According to r2SCAN+rVV10, zirconium silicon selenide (ZrSiSe) (P4/nmm) has a shear modulus of 73 GPa and a tensile modulus of 179 GPa.